First-principles data

Ge7Si2Sn3 (Cm), neutral tin vacancy (site 2 of 3), 36-atom simulation cell by r²SCAN => average displacement of first-nearest-neighbor atoms away from the defect site -0.350 Å, max. displacement of host atoms 0.514 Å